Calculated properties

α-cristobalite SiO2(101) with 4.9 single silanols per nm², band of the Hf-O stretch of OH bonded to Hf (the higher in wavenumber of 2 such; one mode per cell) at the reacting site after the step Hf-O-H* + SiCl4 → Hf-O-SiCl3* + HCl (earlier: HfCl4 binds at O-H and loses Cl as HCl, then H2O replaces the grafted group's Cl with OH, releasing HCl (three times)), 1.6 nm² cell / PBEsol (remark: the product may have lower forms) / average length of the bonds undergoing the stretching vibration 1.981 Å